First-principles data

crystal; space group; system; theory; remark; result; observed
LuIn4GaN6; C2/m; -; HSE06; -; calculated band gap 1.18 eV; -
Cu3MgB; Pm-3m; on the lattice of MgNi3B; HSE06; -; density of states within about 0.2 eV of the Fermi level 0.206 states/eV per atom; -
Ca2SrSe3; Immm; -; r²SCAN; -; static dielectric constant 11.3; -
rock salt MgSe; -; +3.6% shear strain between [110] and [001]; HSE03; -; calculated band gap 2.24 eV; unstrained MgSe (zinc blende, F-43m): band gap = 4.05 eV (300 K)
Bi2PbIn2; C2/m; -; HSE06; -; volume 30.0 Å³/atom; -
B5As2P3; R3m; -; PBEsol; -; "transverse speed of sound in a polycrystal 6.076 km/s; elastic Debye temperature 859.3 K"; -
Cu6Zn2N; Fm-3m; -; PBEsol; -; calculated band gap 0.00 eV; -
Fe4Pt5; I4/mmm; -; MACE-MPA-0 (machine-learned potential); without LO-TO splitting; highest zone-center phonon frequency 215 cm-1; -
B4PSb3; R3m; -; PBEsol; without LO-TO splitting; highest zone-center phonon frequency 744 cm-1; -
KNaBr2; Fm-3m; -; PET-OMat-S+D3(BJ) (machine-learned potential); -; formation energy -1.81 eV/atom; -
Cu2MgS2Se; I-4m2; -; PBEsol; -; formation energy -0.53 eV/atom; -
Ag2BaS2; P-3m1; -; M06; -; calculated band gap 2.63 eV; -